Calculated properties

* hydroxylated monoclinic ZrO2(-111), with 2.3 terminal OH, 2.3 bridging OH and 2.3 H2O per nm², reaction O-H* + Ta(NMe2)5 → O-Ta(NMe2)4* + HNMe2 (first ligand exchange), 1.33 nm² cell: ωB97M-V//r²SCAN+rVV10 (remark: r2SCAN+rVV10 missed its lab check on barriers; the path ends above the lowest product, and the step's own rise may be far lower) overall reaction barrier, maximum energy rise from any state to a subsequent state, including product desorption 0.82 eV
* polar orthorhombic (Pca21) ZrO2 with Y on 3.12% of the cation sites and V on 3.12% of the cation sites, mechanically free, single SQS configuration Zr30YVO64, uniform polarization flip, spacer layers turn polar and polar layers turn into spacers: HSE06 on r²SCAN+rVV10 geometries calculated bandgap (at the transition state) 3.61 eV
* glassy TiO2, reaction Ti-O + H2S → Ti-SH + H-O of one molecule with one Ti-O bond, attack on the Ti of one TiO5 unit, at a 2.08 Å bond selected for a low-lying TS and product, leaving O shared by 2 Ti at an angle of 143°: r²SCAN+rVV10 (remark: this method missed its lab check on reaction energies; a learned potential made the glass; other bonds change too; the search is unsure in glasses with a metal; the attacked bond doesn't fully break; includes a lasting rearrangement of the glass) net reaction energy E_rxn (reference: molecule in vacuum and empty glass matrix, negative values favorable) -0.11 eV
* reaction Co(cyclo[C(CHCH3)CHCHCHCH])(EtCp)* → Co(EtCp)* + cyclo[C(CHCH3)CHCHCHCH]* on Co(0001): rev-vdW-DF2 (remark: this method puts whole depositions too far uphill; an adsorbate's ring lies on the surface, and has nearly left its metal) reaction energy with each species adsorbed separately -0.55 eV
* baddeleyite-type HfO2, titanium–fluorine defect pair (Ti_Hf–F_i), charge -2, spin 1/2, about C1 symmetry, nucleus: Ti with 7 O at 1.97 to 2.39 Å, part of the defect and with the most spin: PBEsol on HSE06 geometries spin density integrated over the atom's Voronoi cell 0.819 electrons
* HI on the Si-terminated tetragonal WSi2(112) surface at an initial Cl coverage of 4.8 atoms/nm², surface cell area 1.24 nm²: rev-vdW-DF2 (remark: this method missed its lab check on clean surfaces) binding energy to the surface (negative if bound) -0.18 eV
* glassy In2O3, one H2 molecule, at one cell's bottleneck, in a ring of 3 In and 3 O atoms, centred 1.81 Å from the nearest atom of the undisturbed glass, closest contact H to O 1.71 Å: r²SCAN on r²SCAN+rVV10 geometries (remark: not checked against measurements; a learned potential made the glass; for the intact gas, which may also react with the glass; the barrier is only a lower bound for its path) permeation barrier (highest point on the lowest-barrier path through the glass, relative to the free gas) 2.52 eV, overall diffusion barrier along the optimal minimum-energy path (MEP) through the glass, referenced to the lowest-energy site 1.84 eV
* 8-formula-unit BaTiO3 perovskite supercell with 1 La substituted for Ba and 1 N for O, T = 0 K, single domain, strain fixed at the zero-stress geometry, most favorable configuration found, SG Cm, pseudocubic a ≤ b ≤ c: r²SCAN+rVV10 with PBEsol's Born charges and ε∞ (remark: this method missed its lab check; the cell is polar, so this may be a frozen ferroelectric's response) average total (electronic + ionic) dielectric constant 92.5, εs along a 117, total (electronic + ionic) dielectric constant along b 117, static k value in the c direction 42.7
* MoO2F2 on CH3/Mo(110) at a precoverage of 7.1 CH3/nm², surface cell area 1.12 nm²: optB88-vdW//rev-vdW-DF2 (remark: the same calculation in rev-vdW-DF2 missed its lab check on clean surfaces) binding energy to the surface (negative if bound) -3.00 eV
* ZnO, nitrogen replacing oxygen (NO), charge state +1, 2 unpaired electrons: DFT-HSE06 (remark: from a small supercell, whose images affect the defect strongly) radial distance R of the 2 nearest Zn atoms from N 2.02 Å, spring constant along the N–Zn axis for each of the 2 nearest Zn atoms 3.3 eV/Å², d(N–Zn) for the 3rd nearest Zn atom 2.11 Å, N–Zn stretching force constant for the 3rd nearest Zn atom 1.1 eV/Å², interatomic distance r(N–Zn) to the 4th closest Zn atom 2.35 Å, N–Zn stretching force constant for the 4th nearest Zn atom -0.8 eV/Å²
* α-cristobalite SiO2(101) with 4.9 single silanols per nm², band of the skeletal bend at Al bonded to C and three O (mixed with the rock of CH3 bonded to C; one mode per cell) at the reacting site after the step O-SiMe3* + [AlMe2(OiPr)]2 → O-Al2Me3(OiPr)2* + SiMe4 (earlier: SiMe3(NMe2) binds at O-H and loses NMe2 as HNMe2), 1.6 nm² cell: r²SCAN+rVV10 (remark: the product may have lower forms; less sure, as it couples to atoms that were held) fraction of the band's vibrational character from the assigned motion 38 %
* the aqueous cleavage of the Ge-O bond of Ge(OH)F2-OSiH3 (a cluster model of SiGe's oxide) by OH⁻, 3 further explicit waters, etchant at 1 mol/L, associative path: PBE0-D3(BJ)/SMD//B3LYP-D4 (remark: this method missed its lab check; the change with temperature is unreliable) decadic logarithm of the Eyring–Polanyi rate per bond in s⁻¹ at 80 °C with etchant at 1 mol dm⁻³ 4.6
* reaction Ru(CH2CHCHCH2)(PhEt)* → Ru(CH2CHCHCH2)* + PhEt* on Ru(0001) precovered with 3.8 NH per nm², 1.59 nm² cell, PhEt: ethylbenzene: harmonic transition-state theory on RPBE//rev-vdW-DF2 (remark: a bond is so stretched that an adsorbate may be little more than its pieces; may be too fast, as any rise to the separated fragments isn't counted; the reactant is unbound in this method, so this means little) log10(kf/s⁻¹) at 200 °C 7.2, log10(kf/s⁻¹) at 300 °C 8.1, log10(kf/s⁻¹) at 400 °C 8.7
* zinc-blende GaAs [F-43m], Ti on Ga's site, charge -1, 2 unpaired electrons, no free-carrier scattering, 1e20 defects/cm³: HSE06 (partly with r²SCAN force constants) + T-matrix and Boltzmann transport (remark: the same calculation in r2SCAN missed its lab check on dopants that give free carriers; the defect's scattering is probably a little low; leaves out scattering by the defect's spin or reorientation; from a small supercell, whose images affect the defect strongly) LTC at 300 K with the defect modelled solely by changes in interatomic force constants 30.8 W/m-K
* amorphous In-Ga-Zn oxide (In:Ga:Zn = 2:3:1), Ga atom (bonded to 4 O; 3.50 Å from the defect) at an O vacancy (charge 0; the missing O was bonded to 2 In, 1 Ga and 1 Zn; nearest metals In at 1.9 Å, Ga at 2.2 Å, Zn at 2.4 Å, In at 2.8 Å and Ga at 3.5 Å): HSE06 on r²SCAN geometries (remark: such values missed their lab check; a learned potential made the glass) ⁷¹Ga quadrupolar coupling constant C_Q 13.9 MHz
* clean iridium (111) surface, ordered monolayer of the thiol C6H6S (R-SH → RS* + ½ H2, R = phenyl), 5.24 molecules per square nanometre, with 2 in the computational cell: BEEF-vdW on rev-vdW-DF2 geometries (remark: not checked against measurements) bare-substrate work function 5.72 eV
* HfN [Fm-3m], dissolved Sn, rich limits set by the pure elements or spontaneous vacancies, ignoring other compounds: RPBE on r²SCAN geometries (remark: the same calculation in r2SCAN missed its lab check) equilibrium Ea for Hf-vacancy-assisted diffusion from the ground-state site, Hf-rich 4.09 eV, Q (V_N mechanism, equilibrium, Hf-rich, from the most stable site) 4.06 eV, Q (V_Hf mechanism, equilibrium, N-rich, from the most stable site) 3.33 eV, equilibrium Ea for N-vacancy-assisted diffusion from the ground-state site, N-rich 6.36 eV
* GaN, lithium–oxygen defect pair (LiGa–ON), charge +1, spin 1, about C1 symmetry, nucleus: Ga with 4 N at 1.93 to 1.95 Å, 1.95 Å from the atom with the most spin, the 2nd highest in isotropic coupling's size of 3 such: DD-PBE0 on HSE06 geometries (remark: the isotropic part lacks core polarization) isotropic hf interaction constant a of ⁶⁹Ga -48.8 MHz, ⁶⁹Ga anisotropic hyperfine parameter b (A∥ = a + 2b) 0.94 MHz
* amorphous In-Ga mixed oxide with a molar In-to-Ga ratio of 2:1, In atom (bonded to 5 O; 3.70 Å from the defect) at interstitial H (charge -1; as a hydroxyl; nearest metals Ga at 2.5 Å, In at 2.6 Å, In at 2.7 Å, Ga at 2.8 Å and In at 3.5 Å): DFT-r2SCAN (remark: not checked against measurements; a learned potential made the glass; it may ionize in a larger cell; metals trap two of the electrons, and in HSE06 such forms are almost never as stable as charge +1; without the cell's charged background, about 0.2 eV higher per unit of positive charge; with the core hole its sign may differ) In 1s binding energy shift without final-state effects, relative to the In average in the defect-free film -0.25 eV, In 1s BE shift (initial state only, same atom, defective minus pristine) 0.18 eV
* amorphous silicon oxyfluoride (SiOF) whose F atomic fraction is 7% (represented by Si36F8O68), reaction Si-F + H2S → Si-SH + HF of one molecule with one Si-F bond, scissile bond 1.58 Å, one site picked for a low-lying TS, Si reaction center bound to 1 F and 3 O, departing F bound to 1 Si: r²SCAN on r²SCAN+rVV10 geometries (remark: barely checked against measurements; the glass is a bond-switching model; probably about 0.2 eV too low, to judge by coupled cluster on molecules) TS energy (relative to the isolated molecule and bare glass) 1.81 eV, Ea (from the molecule's lowest state next to the bond) 2.03 eV
* SiO2 on 4H-SiC(0001) and (000-1), Si atom (bonded to 4 O at 1.56 to 1.81 Å; 3.0 Å from the defect's centre; 4.8 Å into the amorphous SiO2 from the interface at the C face (000-1) of 4H-SiC) at an O vacancy (charge +2; 2.5 Å into the amorphous SiO2 from the interface at the C face (000-1) of 4H-SiC) in a stack: PBEsol ΔSCF on HSE06 geometries (remark: atoms' shifts narrowly missed their lab check; one small model of the interface; atoms move off their sites; a final state kept from drawing electrons into an empty level; the frozen core made Si's shifts 12% too large in test molecules; not converged with the cell's size) EB(Si 2p, with defect) − EB(Si 2p, same atom without defect) 1.97 eV, initial-state part of the defect-induced Si 2p BE shift (same atom, with vs. without the defect) 1.93 eV
* CH3CHCH2* dissociation to CH2CHCH2* + H* on the (100) face of Ni-terminated δ-Ni2Si, axes chosen so that b < a < c, carrying 13.4 Si per nm², surface cell area 1.05 nm²: harmonic transition-state theory on rev-vdW-DF2 (remark: this method missed its lab check on clean surfaces' barriers; the barrier may be too high, as the path starts above the reactants' lowest state; the surface itself rearranges) log10 of the reactive sticking coefficient at 300 °C -0.9
* bare Rh(111) surface, Br atom (bonded to Ti, and to 3 Rh of the surface) of intact adsorbed TiBr4, 1.01 nm⁻² coverage: r²SCAN ΔSCF on r²SCAN+rVV10 geometries (remark: its lab check passed, but had no case like this; partly dissociated, with a bond stretched by over 18%) binding energy of the Br 3d5/2 photoemission line (zero at the Fermi level, calibrated using one measured line) 68.95 eV
* HfO2/SiO2/Si(001), O atom (bonded to 3 Hf at 1.96 to 2.07 Å; 1.5 Å from the defect's centre; 2.2 Å into the amorphous HfO2 from the SiO2/HfO2 interface nearest the channel's upper face) at an O vacancy (charge +2; 1.6 Å into the amorphous HfO2 from the SiO2/HfO2 interface nearest the channel's upper face) in a stack: PBEsol ΔSCF on HSE06 geometries (remark: atoms' shifts narrowly missed their lab check; one small model of the interface; includes a wider rearrangement of the stack; atoms move off their sites; the defect has rebonded away from its first site; a final state kept from drawing electrons into an empty level; without the defect, a final state kept from drawing electrons into an empty level; not converged with the cell's size) EB(O 1s, with defect) − EB(O 1s, same atom without defect) 0.35 eV, initial-state part of the defect-induced O 1s BE shift (same atom, with vs. without the defect) 0.16 eV
* clean tungsten (110) surface, ordered monolayer of the phosphonic acid C6H2F5O3P (R-PO(OH)2 → RPO3H* + ½ H2, R = pentafluorophenyl), 2.83 molecules per square nanometre, with 1 in the computational cell: rev-vdW-DF2 (remark: not checked against measurements) reaction energy per molecule relative to the uncoated surface and gas-phase molecules (negative = favorable) -2.87 eV, reaction energy per unit area relative to the uncoated surface and gas-phase molecules (negative = favorable) -8.1 eV/nm², bare-substrate work function 5.07 eV
* Ga on Si's site near the interface of SiO2 on the polar faces of GaN, 2.0 Å into the amorphous SiO2 from interface 1, the Ga face, (0001), of GaN against SiO2, at a site bonded to 4 O: TASK (remark: one site in one model; involves a charge at which the stack's own anions bond to each other; the same calculation in HSE06 missed its lab check) defect effective U parameter centered on charge state 0 0.79 eV
* α-Al2O3, ruthenium replacing aluminum (RuAl), charge +2, spin 3/2, about C3 symmetry, nucleus: Ru with 6 O at 1.89 to 1.96 Å, part of the defect and with the most spin: DD-PBE0 on HSE06 geometries (remark: not checked against measurements) ¹⁰¹Ru quadrupole coupling constant CQ 4.23 MHz
* NbCl5 adsorbed on Si(111), with one H on each top Si atom, coverage 0.87 per nm², intact: r²SCAN+rVV10 net QTAIM charge of the adsorbate -0.07 e, ΔE_vac on adsorption 0.13 eV
* amorphous In-Ga mixed oxide with a molar In-to-Ga ratio of 1:5, hydroxyl's O at interstitial H (charge -1; with two electrons trapped on metals): LAK on r²SCAN geometries (remark: such values missed their lab check; a learned potential made the glass; some sites may ionize in a larger cell; some sites aren't minima in HSE06; most sites include a lasting rearrangement of the glass; most sites are probably less stable than at charge +1) mean absolute ¹⁷O NQCC (C_Q) of 33 oxygen sites 6.17 MHz, ¹⁷O C_Q magnitude (min of 33 sites) 4.32 MHz, ¹⁷O C_Q magnitude (max of 33 sites) 7.52 MHz, 1σ width of the distribution of oxygen-17 quadrupolar coupling (C_Q) magnitudes over 33 sites 0.79 MHz, magnitude of the ¹⁷O quadrupole coupling constant C_Q (e²qQ/h), mean of 11 sites bonded to 2 Ga 6.19 MHz, magnitude of the ¹⁷O quadrupole coupling constant C_Q (e²qQ/h), mean of 4 sites bonded to 3 Ga 6.03 MHz
* alpha-quartz GeO2, fluorine–silicon defect pair (FO–SiGe), charge 0, spin 1/2, about C1 symmetry, nucleus: O with 2 Ge at 1.73 to 1.78 Å, 1.78 Å from the atom with the most spin: r²SCAN on HSE06 geometries (remark: this charge is never the stable one; in a test radical the isotropic part was over 25% off the all-electron value) Fermi contact hyperfine coupling a_iso of ¹⁷O -92.9 MHz, anisotropic ¹⁷O hyperfine coupling constant b (A∥ = a + 2b) -15.1 MHz
* SiH(NMe2)3 adsorbed on 4H-SiC(0001), with one H on each top Si atom, adsorbed as the whole molecule, 1.02 per square nanometre: r²SCAN+rVV10 surface distortion energy 0.00 eV, molecular deformation energy on adsorption 0.01 eV, adsorbate-surface interaction energy relative to the deformed fragments -0.45 eV, ΔEc,nl on adsorption (nonlocal dispersion term) -0.42 eV
* amorphous Ga-Zn mixed oxide with a molar Ga-to-Zn ratio of 1:1, O atom (of a hydroxyl; neighbours Ga at 1.88 Å (which has 4 O), Ga at 1.90 Å (4 O); H at 1.003 Å; 1.0 Å from the defect) at interstitial H (charge +1; as a hydroxyl; nearest metals Ga at 2.4 Å, Ga at 2.5 Å, Zn at 2.8 Å, Zn at 2.8 Å and Ga at 3.0 Å), 1 eV smearing, energy calibration from the experimental ZnO peak position: r²SCAN with a full core hole (remark: such values missed their lab check; a learned potential made the glass) O K-edge XANES onset energy at σ = 0.25 Mb 534.39 eV, spectral centroid Ec of the oxygen K-edge absorption in the range 528 to 548 eV 539.77 eV, O K-edge absorption peak energy (single peak) 538.2 eV